The band of the Sn-H stretch of SnH bonded to three Si (one mode per cell) at the reacting site after the step GeH4(g) → GeH3* + H* (at the two atoms of one dimer (bare Si and bare Sn)) on clean Si(001)-2×1 (2.4 nm² cell) was studied in rev-vdW-DF2 (remark: the product may have lower forms), where its harmonic vibrational wavenumber ν̃ equals 1784 cm-1.
Within r2SCAN+rVV10, the band of the rock of CH3 bonded to Si (the highest in wavenumber of 3 such; 3 modes per cell) at the reacting site before the step O-SiMe3* + SiH2Cl2 → O-SiH2Cl* + SiMe3Cl (earlier: SiMe3(NMe2) binds at O-H and loses NMe2 as HNMe2) on α-cristobalite SiO2(101) with 4.9 single silanols per nm² (1.6 nm² cell) (remark: such values missed their lab check in r2SCAN+rVV10) is found to have an ω_harm (intensity-weighted mean) of 858 cm-1 and a harmonic wavenumber after deuteration (H → D) of 751 cm-1.
Within r2SCAN, As on the Ga site neighboring a Si atom occupying a Ga lattice site in zinc-blende gallium monoarsenide (charge +1, Cs symmetry, local vibrational mode: the 2nd highest of 3) (remark: the cell may be too small) is found to have an ω_harm of 375 cm-1, a harmonic wavenumber for a supercell of 64 lattice sites with single-k-point sampling of 381 cm-1 and an ω_harm (defect ²⁸Si → ³⁰Si) of 365 cm-1.
Within r2SCAN+rVV10, the band of the bend of OH bonded to two Ga (one mode per cell) at the reacting site after the step O-GaMe2* + H2O → O-GaMe(OH)* + CH4 (earlier: GaMe3 binds at O-H and loses Me as CH4) on amorphous InGaZnO4 surface model (OH coverage = 6.9 nm⁻²) (1.2 nm² cell) (remark: such values missed their lab check in r2SCAN+rVV10; one small patch, and a learned potential made the glass; the product may have lower forms) is found to have a harmonic vibrational wavenumber ν̃ of 918 cm-1.
Within rev-vdW-DF2, the band of the O-H stretch of OH bonded to three Al (one mode per cell) at the reacting site after the step O-H* + HfCl4 → O-HfCl3* + HCl on (1-102)-oriented α-Al2O3 with a hydroxylated surface (4.1 terminal and 4.1 bridging OH sites/nm²) (1.2 nm² cell) (remark: such values missed their lab check in r2SCAN+rVV10; the product may have lower forms) is found to have a harmonic vibrational wavenumber ν̃ of 3637 cm-1.
Within r2SCAN+rVV10, the band of the antisymmetric Ga-C stretch of CH3 bonded to Ga (one mode per cell) at the reacting site after the step GaMe3 → GaMe2* + Me* on pristine Ir(111) (1.0 nm² cell) (remark: such values missed their lab check in r2SCAN+rVV10; the product may have lower forms) is found to have a harmonic vibrational wavenumber ν̃ of 535 cm-1 and a harmonic wavenumber after deuteration (H → D) of 493 cm-1.
Within r2SCAN, an As atom occupying a Si lattice site neighboring interstitial N in 4H-carborundum (4H polytype, charge +1, C1 symmetry, local vibrational mode: the 4th highest of 4, in a phonon gap) (remark: its lab check passed, but had no case like this) is found to have an ω_harm of 666 cm-1 and a ν̃_harm (¹⁴N → ¹⁵N at the defect's N) of 662 cm-1.
Within r2SCAN+rVV10, the band of the umbrella of CH3 bonded to C (3 modes per cell) at the reacting site after the step Si-H* + Hf(NEtMe)4 → Si-Hf(NEtMe)3* + HNEtMe on H-passivated Si0.5Ge0.5(100)-2×1 surface with one H atom per dimer atom (1.2 nm² cell) (remark: one random arrangement of the alloy; the product may have lower forms) is found to have an ω_harm (intensity-weighted mean) of 1383 cm-1.
The band of the Si-O stretch of O bonded to Si and three Ti (mixed with the symmetric Ti-O stretch of O bonded to Si and three Ti; one mode per cell) at the reacting site after the step O-H* + SiMe3(NMe2) → O-SiMe3* + HNMe2 on TiN(111) with a full layer of O on the sites of the next N layer and H on one O in three (0.9 nm² cell) was studied in PBEsol (remark: such values missed their lab check in r2SCAN+rVV10; an idealized termination; the product may have lower forms), where its harmonic vibrational wavenumber ν̃ equals 715 cm-1.
The band of the Hf-O stretch of OH bonded to two Hf (mixed with the bend of OH bonded to two Hf; antisymmetric Hf-O stretch of O bonded to four Hf; the lower in wavenumber of 2 such; one mode per cell) at the reacting site before the step O-H* + O-Hf(OH)3* → (O)2Hf(OH)2* + H2O (earlier: HfCl4 binds at O-H and loses Cl as HCl, then H2O replaces the grafted group's Cl with OH, releasing HCl (three times)) on hydroxylated (-111)-oriented monoclinic HfO2 surface with 2.3 × 10¹⁴ terminal and 2.3 × 10¹⁴ bridging OH per cm² (1.3 nm² cell) was studied in rev-vdW-DF2 (remark: such values missed their lab check in r2SCAN+rVV10; less sure, as it couples to atoms that were held), where its harmonic vibrational wavenumber ν̃ equals 463 cm-1.
Within r2SCAN+rVV10, the band of the skeletal bend at Ti bonded to three N and three Ru (one mode per cell) at the reacting site after the step Ti(NMe2)4 → Ti(NMe2)3* + NMe2* on pristine Ru(0001) (1.0 nm² cell) (remark: such values missed their lab check in r2SCAN+rVV10; the product may have lower forms) is found to have a harmonic vibrational wavenumber ν̃ of 324 cm-1 and a harmonic wavenumber after deuteration (H → D) of 298 cm-1.
Within r2SCAN+rVV10, the band of the rock of NH2 bonded to two Si (one mode per cell) at the reacting site after the step N-MoF5* + NH3 → N-MoF4(NH2)* + HF (earlier: MoF6 binds at N-H and loses F as HF; one surface proton had also moved) on (0001)-oriented β-Si3N4 with 6.0 NH2 and 6.0 NH surface species per nm² (1.5 nm² cell) (remark: such values missed their lab check in r2SCAN+rVV10; the product may have lower forms; less sure, as it couples to atoms that were held) is found to have a harmonic vibrational wavenumber ν̃ of 750 cm-1.
Within HSE06 at r2SCAN's lattice, F on O's site next to Si on Hf's site in HfSiO4 (I41/amd) (charge 0, C1 symmetry, local vibrational mode: the only one, mainly a stretch of Si-F, in a phonon gap) (remark: its lab check passed, but had no case like this) is found to have an ω_harm of 825 cm-1.
Within PBEsol, the band of the Mo-Cl stretch of Cl bonded to Mo (one mode per cell) at the reacting site after the step MoO2Cl2 → MoO2Cl* + Cl* on bare bixbyite In2O3(111) (1.8 nm² cell) (remark: such values missed their lab check in r2SCAN+rVV10; other bonds also changed, which the equation doesn't show; the product may have lower forms) is found to have a harmonic vibrational wavenumber ν̃ of 450 cm-1.
Within rev-vdW-DF2, the band of the Ge-O stretch of O bonded to Ge and Mo (one mode per cell) at the reacting site after the step MoO2Cl2 → MoO2Cl* + Cl* on p(2×2) buckled-dimer reconstruction of clean Ge(100) (1.3 nm² cell) (remark: the product may have lower forms) is found to have a harmonic vibrational wavenumber ν̃ of 448 cm-1.
Within PBEsol at r2SCAN's lattice, a P atom occupying a Si lattice site neighboring a Zr vacancy in zircon-type ZrSiO4 (charge -1, C1 symmetry, local vibrational mode: the 2nd highest of 3 found about its light atoms, mainly a stretch of Si-O, in a phonon gap) (remark: its lab check passed, but had no case like this) is found to have an ω_harm of 749 cm-1.